Simulation summary

compound	symmetry	system	functional	result	experiment
LuGeSbO₆	P312, no. 149	-	DFT-HSE06	computed direct band gap 5.46 eV	-
+1%-strained surface with F-Si-S-Si-PH₂ dimer units	-	-	Quantum ESPRESSO (PBE, equivalent core)	shift in 2p binding energy of the Si atom on the left 1.37 eV; Si(2p) core-electron binding energy shift at the right atom 0.65 eV	-
GaAlSeS₂	P3̄m1, no. 164	-	G0W0 from r²SCAN	computed fundamental band gap from G₀W₀ 3.09 eV	-
CuZnS₂	P4̄m2, no. 115	(1 0 1) surface plane	DFT-r2SCAN	surface energy γ 0.6 J m-2	-
ZrPdSb	Pnma, no. 62	(2 1 0) surface plane	PET-MAD, on a structure that it relaxed and DFT didn't	C adsorption energy from a machine-learned potential (structure relaxed with the same potential) 2.06 eV; E_ads(CO) from MLIP relaxation -1.36 eV; adsorption energy difference E_ads(C) − E_ads(CO) from MLIP relaxations 3.42 eV	-
Ba₂PdH	P4/mmm, no. 123	-	DFT-r2SCAN	volume per atom 31 Å^3/atom	-
β-VO(PO4)	Pnma	-	DFT-r2SCAN	heat of formation -2.4 eV atom⁻¹	VO(PO4) (phase not stated): formation enthalpy = -1658.5 kJ/mol (298 K)
Cu3PO4	C2/c	-	DFT-r2SCAN	heat of formation -1.3 eV atom⁻¹	-